We ran r2SCAN meta-GGA on the lanthanum magnesium niobium oxide La2MgNbO6 (P21/c, No. 14) and found that its mean spins with what they induce (Nb) is 1 μB.
When TaMoO4 (Cmmm) is calculated with r2SCAN meta-GGA, the mean spins with what they induce (Mo) is 2.79 μB.
We ran r2SCAN meta-GGA on the titanium vanadium molybdenum oxide TiV2MoO6 (R3, No. 146) and found that its mean spins with what they induce (Mo) is 2.34 μB.
When the strontium ruthenium tantalum oxide Sr2RuTaO6 (C2/m, No. 12) is calculated with r2SCAN meta-GGA, the mean spins with what they induce (Ru) is 1 μB.
When NaLi4Ag3F12 (Im-3) is calculated with r2SCAN meta-GGA, the mean spins with what they induce (Ag) is 0.66 μB.
When the sodium manganese vanadium fluoride NaMn2VF8 (Cmmm, No. 65) is calculated with r2SCAN+U, the mean spins with what they induce (Mn) is 5 μB and the mean spins with what they induce (V) is 2 μB.
We ran r2SCAN meta-GGA on PbMnO3 (lead manganite) (Pm-3m, No. 221) and found that its mean spins with what they induce (Mn) is 3 μB.
When CrTiO4 (P2/c) is calculated with r2SCAN+U, the mean spins with what they induce (Cr) is 2 μB.
When CrH6O6Rb3 (R-3c, No. 167) is calculated with r2SCAN+U, the mean spins with what they induce (Cr) is 3 μB.
We ran r2SCAN meta-GGA on GdB3O6 (gadolinium metaborate) (C2/c, No. 15) and found that its mean spins with what they induce (Gd) is 7 μB.
We ran r2SCAN meta-GGA on the calcium manganese antimonide CaMn2Sb2 (P-3m1, No. 164) and found that its mean spins with what they induce (Mn) is 4.71 μB.
When intermetallic Ba2LaAg (P4mm, No. 99) is calculated with r2SCAN meta-GGA (remark: With all its spins parallel, the crystal lies 10 meV per spin above this order in r2SCAN, which is far more than in the model. So its spins don't follow the model, and none of these values can be relied on), the mean spins with what they induce (La) is 1.74 μB.
When the rubidium titanium chloride RbTi2Cl6 (C2/m, No. 12) is calculated with r2SCAN+U+rVV10, the mean spins with what they induce (Ti) is 1.5 μB.
When NbVMn4 (F-43m) is calculated with r2SCAN meta-GGA, the mean spins with what they induce (V) is 2.13 μB and the mean spins with what they induce (Mn) is 2.37 μB.
When the nickel palladium oxide NiPd3O6 (Cmmm, No. 65) is calculated with r2SCAN+U, the mean spins with what they induce (Ni) is 2 μB.
We ran r2SCAN meta-GGA on the zinc vanadium molybdenum oxide ZnVMoO4 (C2/c, No. 15) and found that its mean spins with what they induce (V) is 1.94 μB and its mean spins with what they induce (Mo) is 2.5 μB.
We ran r2SCAN+U on NaCoPO4 (sodium cobalt phosphate) (Pnma, No. 62) and found that its mean spins with what they induce (Co) is 3 μB.
We ran r2SCAN meta-GGA on intermetallic CoRu2Ga3 (P4/mmm, No. 123) and found that its mean spins with what they induce (Co) is 0.61 μB.
We ran r2SCAN meta-GGA on FeGeOTe (Pbcm, No. 57) (remark: With all its spins parallel, the crystal lies 29 meV per spin above this order in r2SCAN+rVV10, which is far less than in the model. So its spins don't follow the model, and none of these values can be relied on) and found that its mean spins with what they induce (Fe) is 3.91 μB.
When Sr3CoO5 (I4/mcm) is calculated with r2SCAN+U, the mean spins with what they induce (Co) is 5 μB.
When La3MnC3 (Cmcm) is calculated with r2SCAN meta-GGA, the mean spins with what they induce (Mn) is 0.71 μB.
We ran r2SCAN meta-GGA on Cr2GaC (chromium gallium carbide) (P63/mmc, No. 194) and found that its mean spins with what they induce (Cr) is 1.96 μB.
When IrO6SiSr (P312, No. 149) is calculated with r2SCAN meta-GGA, the mean spins with what they induce (Ir) is 3 μB.
We ran r2SCAN meta-GGA on Ba2GeO6Sc (Fm-3m, No. 225) and found that its mean spins with what they induce (O) is 0.17 μB.
We ran r2SCAN meta-GGA on intermetallic HoCoSn (Pnma, No. 62) and found that its mean spins with what they induce (Co) is 1.31 μB.
When LiScVF6 (P42nm) is calculated with r2SCAN+U, the mean spins with what they induce (V) is 3 μB.
We ran r2SCAN meta-GGA on the silver fluoride Ag2F3 (R-3c, No. 167) and found that its mean spins with what they induce (Ag) is 0.50 μB.
We ran r2SCAN meta-GGA on orthorhombic gadolinium pyrosilicate (Pnma, No. 62) and found that its mean spins with what they induce (Gd) is 7 μB.
We ran r2SCAN meta-GGA on FeOF (iron oxyfluoride) (I41/a, No. 88) and found that its mean spins with what they induce (Fe) is 4.68 μB.
We ran r2SCAN meta-GGA on Ti2Fe2Rh2InAl (P-4m2) and found that its mean spins with what they induce (Fe) is 2.03 μB.
We ran r2SCAN+rVV10 on Cl6HIrK (P1, No. 1) and found that its mean spins with what they induce (Ir) is 1 μB.
We ran r2SCAN+rVV10 on C9H8MnO8 (P-1, No. 2) and found that its mean spins with what they induce (Mn) is 5 μB.